{"formula": "AuSnAs", "sg": "C2", "case": "(100) slab, 13.3 Å thick", "xc": "OFR2", "vacuum work function [eV]": 4.84}
{"formula": "Zr3Ti2Ag", "sg": "P4/mmm", "case": "(110) surface, 4.3 Å film", "xc": "mTASK", "vacuum work function [eV]": 3.33}
{"formula": "Ti2GaGe3", "case": "(010)-cut slab, thickness ≈ 11 Å, indices referred to the ordered cell, Zr substituted for the outermost Ti", "xc": "r2SCAN", "vacuum work function [eV]": 4.35}
{"formula": "ordered W0.5Mo0.5Al", "sg": "P4mm", "case": "(110) slab, 6.8 Å thick", "xc": "LDA", "vacuum work function [eV]": 4.82}
{"formula": "Cu3Al5", "sg": "C2/m", "case": "(100) surface, 4.6 Å film", "xc": "AM05", "vacuum work function [eV]": 4.09}
{"formula": "Ta3W2Mo", "sg": "Cmmm", "case": "(010) surface, 6.8 Å film", "xc": "r2SCAN+SOC", "vacuum work function [eV]": 4.80}
{"formula": "TiSn3S2Se6", "sg": "Cm", "case": "2D slab, 2 ML", "xc": "rVV10", "vacuum work function [eV]": 6.01}
{"formula": "Fe2Co3", "case": "(0001)-cut slab, roughly 10 Å in thickness, a {111} face of the cubic parent, outermost iron substituted with ruthenium", "xc": "LDA", "remark": "doubtful", "vacuum work function [eV]": 5.56}
{"formula": "AgCrTe2", "sg": "R-3m", "case": "(11-20) slab, 3.9 Å thick", "xc": "LDA", "vacuum work function [eV]": 5.20}
{"formula": "Zr2FeIn", "case": "(110)-cut slab, thickness ≈ 9 Å, indices referred to the ordered cell, Ga substituted for the outermost In", "xc": "r2SCAN", "vacuum work function [eV]": 3.95}
{"formula": "Ir4Ni", "sg": "I4/m", "case": "(100) surface, 8.9 Å film", "xc": "vdW-DF3-opt2", "vacuum work function [eV]": 5.30}
{"formula": "IrNi3B2", "sg": "C2/m", "case": "(100) slab, 11.3 Å thick", "xc": "r2SCAN", "vacuum work function [eV]": 5.12}
{"formula": "Nb2Ir2In", "sg": "P4/mbm", "case": "(100) surface, 7.7 Å film", "xc": "PBEsol", "vacuum work function [eV]": 4.32}
{"formula": "platinum monoboride", "case": "(11-20)-cut slab, about 9 Å thick, with nickel in place of the outermost platinum", "xc": "vdW-DF2", "vacuum work function [eV]": 5.20}
{"formula": "Ti4C3O", "sg": "R-3m", "case": "(11-20) slab, 7.6 Å thick", "xc": "MS0", "vacuum work function [eV]": 3.36}
{"formula": "Sr2LaTe3", "case": "(11-20)-cut slab, slab thickness ca. 9 Å, Miller indices {110} referred to the underlying cubic lattice", "xc": "r2SCAN", "vacuum work function [eV]": 2.71}
{"formula": "Mn6Ge2P", "sg": "P-62m", "case": "(10-10) slab, 10.9 Å thick", "xc": "PBEsol", "vacuum work function [eV]": 4.63}
{"formula": "ordered ScSe0.5S0.5", "sg": "R3m", "case": "(11-20) slab, 10.9 Å thick", "xc": "mTASK", "vacuum work function [eV]": 2.33}
{"formula": "Fe2Pd8Ag", "case": "(100)-cut slab, thickness ≈ 13 Å, indices referred to the ordered cell, Ru substituted for the outermost Fe", "xc": "r2SCAN", "vacuum work function [eV]": 4.46}
{"formula": "η-Ti3N2", "case": "(11-20) slab, 7.5 Å thick", "xc": "LDA", "vacuum work function [eV]": 3.22}
{"formula": "Mg4IrCu", "sg": "P4/mmm", "case": "(110) surface, 9.1 Å film", "xc": "PBEsol", "vacuum work function [eV]": 4.08}
{"formula": "BaPbI", "case": "2D slab", "xc": "r2SCAN", "remark": "doubtful", "vacuum work function [eV]": 4.60}
{"formula": "CuSnSb2", "sg": "I-42d", "case": "(110) slab, 10.9 Å thick", "xc": "LDA", "vacuum work function [eV]": 4.83}
{"formula": "hexagonal ZrO", "sg": "P-62m", "case": "(10-11) surface, 7.8 Å film", "xc": "HSE06", "vacuum work function [eV]": 3.11}